First-principles data

Within DFT (PBE), the (010) surface of HfTiS4 (Pc) (12.4 Å film) is found to have an electron affinity of 5.2 eV.
Within DFT (PBE), a 2D sheet of Al3GaTe2SeS (remark: doubtful) is found to have an electron affinity of 4.0 eV.
Within DFT (PBE), the (10-10) surface of MgCaO2 (R-3m) (3.7 Å film) is found to have an electron affinity of 1.2 eV.
the ordered Sn0.25Si0.25Ge0.5(100) surface (Pmn21, no. 31) (slab thickness 6.2 Å, H-passivated) was studied in DFT (r2SCAN), where its electron affinity equals 3.2 eV.
Within DFT (r2SCAN), the (110) surface of cubic SrF2 (Fm-3m) (10.4 Å film) is found to have an electron affinity of 0.5 eV.
Within DFT (PBEsol), the Mg2Pt3O8(0001) surface (R-3m, no. 166) (t_film = 4.8 Å) is found to have an electron affinity of 2.8 eV.
A 2D sheet of ordered Hf0.75Zr0.25S2 (P-3m1, no. 164) (thickness of 2 layers) was studied in revPBE, where its electron affinity equals 5.2 eV.
The (100) surface of GaAlN2 (Pmn21) (6.3 Å film) was studied in DFT (PBE), where its electron affinity equals 3.6 eV.